DFT results

At the hybrid DFT (HSE06) level, H interstitial near the amorphous Al₂O₃/amorphous SiO₂ interface (on the a-Al₂O₃ side, 2.5 Å from interface 2, bonds: 1 O at charge +1, 2 Al at charge -1) (remark: one site in one model; a metastable level; its depth differs with its charge; this method missed its lab check; includes rebonding) shows a vertical charge transition level above the VBM of amorphous Al₂O₃ (charge 0 → +1) of 1.59 eV, a Franck-Condon relaxation energy in charge state +1 after the vertical transition from 0 of 3.60 eV and a total mass-weighted displacement, +1/0 of 5.0 amu^½ Å.